We ran DFT (PBEsol) on Ga3B4Sb7 (space group R3m) and found that its elastic Debye temperature is 318.0 K.

We ran DFT (LDA) on SnTeSe (space group P1) and found that its density of states within about 0.4 eV of the Fermi level is 0.459 states/eV per atom and its energy of mixing from SnSe2 and SnTe2 in the P-3m1 structure is 28.16 meV/atom.

We ran r2SCAN+rVV10 on Zr3SSeTe4 (space group P3m1) (remark: without LO-TO splitting) and found that its top optical phonon is 283 cm⁻¹.

We ran AM05 on fluorite-type In2Au (ε_[111] = +1.6%, uniaxial) and found that its lowest optical phonon at the zone centre (negative if imaginary) is 116.4 cm⁻¹.

When SnIn2Hf (space group I-4m2) is calculated with DFT (PBEsol), the volume is 21.9 Å³ per atom.

We ran optB88-vdW on Ti2HfC2 (space group R-3m) and found that its theoretical band gap is 0.00 eV.

When hexagonal WC (space group P-6m2) is calculated with DFT (PBEsol) (remark: without LO-TO splitting), the top optical phonon is 624 cm⁻¹.

We ran DFT (r2SCAN) on Zn2Hg3S4Te (space group R3m) and found that its volume is 25.1 Å³ per atom.

When Cd3AsBr2Cl (space group Pm) is calculated with DFT (PBEsol), the hole mass (harmonic mean over directions) is 0.221 m_e, the shear modulus (Hill average) is 6.09 GPa, the Young's modulus (Hill average) is 16.19 GPa, the Poisson's ratio (Hill average) is 0.330 and the longitudinal speed of sound in a polycrystal is 2.368 km/s.

When LiNaK2SSe (space group Pmm2) ((100) plane strained biaxially by -1%) is calculated with vdW-DF-C09, the energy relative to the unstrained cell is 0.886 meV/atom and the mean in-plane stress, positive in tension is -0.578 GPa.

We ran DFT (r2SCAN) on Zn2Ba3As4 (space group C2/m) and found that its energy of formation is -1.05 eV per atom.

When Th4N4ClF3 (space group Cm) is calculated with DFT (r2SCAN), the theoretical band gap is 2.55 eV.